{"formula": "ditantalum silicide", "sg": "P3̄m1", "case": "-3% biaxial strain in the (10-10) plane", "xc": "DFT (PBEsol)", "electronic density of states near the Fermi level (within about 0.2 eV) [states/eV per atom]": 0.415, "Fermi-surface average of v_F [10⁵ m/s]": 5.349, "strain energy [meV/atom]": 14.46, "mean in-plane stress (negative in compression) [GPa]": -5.014}
{"formula": "Ru₃Nb₂Ti", "sg": "P4/mmm", "xc": "DFT (PBEsol)", "second-order elastic constant C33 [GPa]": 339.1, "second-order elastic constant C44 [GPa]": 79.59, "VRH Poisson's ratio": 0.355, "v_L (polycrystal) [km s⁻¹]": 5.988, "transverse sound velocity v_t of the polycrystalline aggregate [km s⁻¹]": 2.836, "Θ_D (elastic) [K]": 385.2}